r2SCAN + SOC predicts that electrons in BaBrH [P4/nmm] has a thermoelectric power at 900 K and a carrier density of 1e+18 cm⁻³ of -557 uV/K, a thermoelectric power at 900 K and a carrier density of 1e+19 cm⁻³ of -360 uV/K and a thermoelectric power at 900 K and a carrier density of 1e+20 cm⁻³ of -175 uV/K.
HSE06 + SOC predicts that electrons in LiOH·H2O [C2/m] has a thermoelectric power at 900 K and a carrier density of 1e+18 cm⁻³ of -562 uV/K, a thermoelectric power at 900 K and a carrier density of 1e+19 cm⁻³ of -365 uV/K and a thermoelectric power at 900 K and a carrier density of 1e+20 cm⁻³ of -179 uV/K.
HSE06 + SOC predicts that holes in Rb2Se4Te [C2/m] has a thermoelectric power at 900 K and a carrier density of 1e+18 cm⁻³ of 748 uV/K, a thermoelectric power at 900 K and a carrier density of 1e+19 cm⁻³ of 550 uV/K, a thermoelectric power at 900 K and a carrier density of 1e+20 cm⁻³ of 353 uV/K and a thermoelectric power at 900 K and a carrier density of 1e+21 cm⁻³ of 158 uV/K.
r2SCAN + SOC gives electrons in NASICON-type CaO24P6Ti4 (remark: The electrons are so heavy that they may hop rather than move in bands, which the calculation assumes) a thermoelectric power at 900 K and a carrier density of 1e+18 cm⁻³ of -880 uV/K, a thermoelectric power at 900 K and a carrier density of 1e+19 cm⁻³ of -681 uV/K, a thermoelectric power at 900 K and a carrier density of 1e+20 cm⁻³ of -483 uV/K and a thermoelectric power at 900 K and a carrier density of 1e+21 cm⁻³ of -284 uV/K.